When hexagonal wurtzite AlN with a cation-site Ca fraction of 4.17% and an anion-site O fraction of 4.17% (stress-free, single Al$_{46}$Ca$_2$N$_{46}$O$_2$ special quasirandom structure, lowest-barrier path found without constraints for polarization reversal in 48 formula units) is calculated with r2SCAN (remark: not checked against measurements), the transition-state energy for polarization switching, relative to the initial polar state is 79.4 meV per formula unit.
We ran r2SCAN+rVV10 on polar orthorhombic (Pca21) Hf$_{0.5}$Zr$_{0.5}$O$_2$ with Ga on 6.25% of the cation sites and compensating vacancies on 1.56% of the O sites ((111) film, biaxial strain ε = +1%, one Hf$_{15}$Zr$_{15}$Ga$_2$O$_{63}$ quasirandom cell, lowest-lying unconstrained +P to −P path found, 32 f.u.) (remark: not checked against measurements) and found that its transition-state energy for polarization switching, relative to the initial polar state is 30.7 meV per formula unit.
When polar orthorhombic (Pca21) Hf$_{0.5}$Zr$_{0.5}$O$_2$ with Co on 3.12% of the cation sites and compensating vacancies on 1.56% of the O sites (unstressed, one Zr$_{16}$Hf$_{15}$CoO$_{63}$ SQS, uniform polarization inversion, SA-type oxygen displacement across the cation planes, Pbcm structure on the path) is calculated with LDA (remark: not checked against measurements), the transition-state energy for polarization switching, relative to the initial polar state is 139.6 meV per formula unit, the energy of the switched state relative to the initial state, with the dopant sites unchanged is 0.2 meV per formula unit and the half of the polarisation reversal 2P_s along the c-axis is 66.1 μC/cm2.
When Pca2_1 ZrO$_2$:Ce (12.5% of cation sites) with the dopants placed in successive adjacent cation planes perpendicular to the polar phase's c axis (stress-free Zr$_{28}$Ce$_4$O$_{64}$ supercell, lowest-barrier unconstrained polarization reversal pathway found in 32 f.u.) is calculated with PBEsol (remark: not checked against measurements; its saddle is one of uniform reversal), the transition-state energy for polarization switching, relative to the initial polar state is 14.1 meV per formula unit.